Simulation summary

At the vdW-DF-cx level, CrPtS4 (chromium platinum sulfide) (space group P2/m, #10) (remark: doubtful: it includes the strain energy of another functional's geometry) shows a heat of formation of -0.62 eV per atom. According to PBEsol, BaSc2TiO6 (space group Imm2) has a heat of formation of -3.28 eV per atom. According to AM05, BaAl2TiO6 (barium aluminum titanium oxide) (space group P4/mmm, #123) (remark: doubtful: it includes the strain energy of another functional's geometry) has a heat of formation of -2.73 eV per atom. At the PBE+D3(BJ) level, ordered In0.25Ga0.75Se0.75S0.25 (space group P3m1, #156) shows a heat of formation of -0.55 eV per atom.